First-principles data

* CH3CCHNCH3 adsorbed on Al/Cu-terminated θ-CuAl2(101): rev-vdW-DF2 (remark: the surface itself rearranges) q_Bader(ads) -1.26 e, work-function difference between the surface with and without the adsorbate, one adsorbate per 1.41 nm² -0.55 eV, harmonic ν_max of the adsorbate 3008 cm⁻¹